Formula; Symmetry; System; Theory; Result
AgSnBi; F-43m; -; OFR2; calculated band gap 0.00 eV
FeCo2Ni9 intermetallic; P4/mmm; at p = 2 GPa; DFT-PBEsol; calculated band gap 0.00 eV
Cd2RhAl3 intermetallic; R-3m; at p = 10 GPa; DFT-PBEsol; "elastic constant C33 284.6 GPa; elastic constant C44 63.75 GPa; Poisson's ratio (Hill average) 0.317; longitudinal speed of sound in a polycrystal 5.657 km/s; transverse speed of sound in a polycrystal 2.929 km/s; elastic Debye temperature 391.5 K"
Mn6ZnSnN2; P4/mmm; on the lattice of Mn6ZnGeN2; DFT-PBEsol; "density of states within about 0.2 eV of the Fermi level 0.741 states/eV per atom; spin polarisation near the Fermi level -23.70 %; largest spin moment on one atom 1.010 μB; magnetocrystalline anisotropy (positive for an easy axis) -0.011 meV/atom; magnetocrystalline anisotropy per volume (positive for an easy axis) -0.178 MJ/m³; orbital moment of the most magnetic element 0.019 μB"